PBE0-D3(BJ)//ωB97X-D3(BJ) run on gas-phase dissociative electron attachment e⁻ + SnH2(PMe3) → SnH(PMe3)⁻ + H (remark: not checked against measurements; a ground state's spin is unsure) finished: minimum energy thermochemically required for the reaction at 0 K = 2.20 eV
r2SCAN+rVV10 run on Si(100)-(2×1), with one H on each dimer atom, band of the C-H stretch of CH2 bonded to C and N (the lower in wavenumber of 2 such; 2 modes per cell) at the reacting site after the step Si-H* + Hf(NEtMe)4 → Si-Hf(NEtMe)3* + HNEtMe, 1.2 nm² cell (remark: the product may have lower forms) finished: harmonic band position averaged over modes with intensities as weights = 2943 cm-1, Morse-estimated fundamental ν01 = 2806 cm-1, harmonic band position after H → D exchange = 2147 cm-1
r2SCAN meta-GGA run on InGaZnO4 in a low-density amorphous state at 5.24 g/cm³, O atom (bonded to 1 In and 2 Ga; 3.43 Å from the defect) at interstitial H (charge -1; as H on metal; nearest metals In at 1.7 Å, Ga at 2.7 Å, Zn at 3.0 Å, Zn at 3.3 Å and Ga at 3.5 Å) (remark: not checked against measurements; a learned potential made the glass; usually not the lowest form at this charge; without the cell's charged background, about 0.2 eV higher per unit of positive charge; with the core hole its sign may differ) finished: initial-state contribution to the O 1s binding energy shift from the average over O atoms in the defect-free film = 0.29 eV, initial-state O 1s core-level binding energy shift relative to the same atom in the defect-free structure = 0.13 eV
LAK with a full core hole on r2SCAN geometries run on amorphous 5:1:6 indium-gallium-zinc oxide, O atom (neighbours In at 2.09 Å (which has 4 O), In at 2.15 Å (5 O), In at 2.21 Å (5 O), In at 2.44 Å (6 O); 1.77 Å from the defect) at an O vacancy (charge +2; the missing O was bonded to 4 In; nearest metals In at 1.7 Å, In at 2.1 Å, In at 2.3 Å, In at 2.5 Å and Zn at 3.2 Å) (remark: such values missed their lab check; a learned potential made the glass; includes a lasting rearrangement of the glass) finished: O K-edge XAS onset shift vs. the same atom in the defect-free structure = -0.08 eV, O K-edge absorption centroid shift relative to the same atom without the defect = -0.16 eV
r2SCAN-D4/SMD//B3LYP-D4 run on aqueous cleavage of the Si-N bond of SiF2-NH in the ring SiF2NH(SiH2NH)2 (a cluster model of silicon nitride) by F⁻, 3 further explicit waters, etchant at 1 mol/L, associative path (remark: this method missed its lab check; the change with temperature is unreliable; ωB97M-V's Si-N barriers are far below those from measured etch rates) finished: log10 of the Eyring rate constant per bond (s⁻¹) at 80 °C and 1 M etchant = 0.6
ωB97M-V//ωB97X-D3(BJ) run on the gas-phase dissociation InCl2(dmp)⁺ → InCl(dmp)⁺ + Cl, dmp: 3-dimethylaminopropyl (remark: not checked against measurements) finished: reaction energy for dissociation at 0 K = 1.72 eV
ωB97M-V/C-PCM//B3LYP-D4 run on aqueous cleavage of the Si-Cl bond of Si(OSiH3)(OH)2-Cl (a cluster model of SiO2 with leftover Cl) by F⁻, 3 further explicit waters, etchant at 1 mol/L, associative path (remark: this method missed its lab check; the change with temperature is unreliable) finished: log10 of the Eyring rate constant per bond (s⁻¹) at 80 °C and 1 M etchant = 8.8
PBEsol at r2SCAN's lattice run on 4H-SiC, C_Si-C_Si, 4H polytype, charge +2, C1 symmetry (remark: the structure may be metastable in r2SCAN; the structure changed as it relaxed; further local modes may be missing) finished: carbon–carbon bond distance (shortest in the defect centre) = 1.508 Å, mean distance from C to 3 C neighbours (for the defect's C with the longer distance to its nearest C) = 1.523 Å